Calculated properties

DFT (PBE) run on Nb2C (P-3m1, trigonal), (11-20) surface, thickness t = 4.7 Å finished: mean distance to the nearest neighbour = 2.098 Å, distance between the film's outermost nuclei = 2.976 Å, shortest distance between two atoms = 2.066 Å